DFT results

When WV4Zr (space group F-43m, No. 216) (at 6 GPa) is calculated with HSE06 hybrid DFT, the lowest optical phonon at the zone centre (negative if imaginary) is 165.1 cm⁻¹.